Task: estimate the r²SCAN result for a (103)-oriented ordered RhIn0.5Al0.5 surface (P4/mmm).
Answer: surface energy γ 1.66 J m⁻²

Task: estimate the r2SCAN+rVV10 result for the (110) surface of NaLi3TiTeSe3 (P21).
Answer: surface energy γ 0.32 J m⁻²